formula  system  theory  Cu-N internuclear distance for the bond broken in going from reactants to products [Å]  Mayer bond order for the copper–nitrogen bond that undergoes cleavage in the reaction  Si-I internuclear distance for the bond broken in going from reactants to products [Å]  Mayer bond order for the silicon–iodine bond that undergoes cleavage in the reaction  Cu-I bond distance (bond that forms during the reaction) [Å]  Cu-I Mayer bond order (bond formed by the reaction)
product complex of the gas-phase ligand exchange Cu(dmap)2 + SiH2I2 → Cu(dmap)I + SiH2IOCH(CH2N(CH3)2)(CH3)  doublet; dmap: 1-dimethylamino-2-propoxide  ωB97X-D3(BJ)  2.14  0.45  3.61  0.09  2.56  0.83